Calculated properties

[r2SCAN] V_O with H and F added, near the amorphous SiO2/amorphous InGaZnO4 interface, a-SiO2 side of interface 1, d = 0.3 Å (remark: one site in one model; this method missed its lab check): O-H bond length (charge state +2) = 0.974 Å, harmonic O-H stretch wavenumber (charge state +2) = 3575 cm-1, anharmonic O-H stretch wavenumber (charge state +2) = 3349 cm-1, harmonic O-D stretch wavenumber (charge state +2) = 2603 cm-1, anharmonic O-D stretch wavenumber (charge state +2) = 2483 cm-1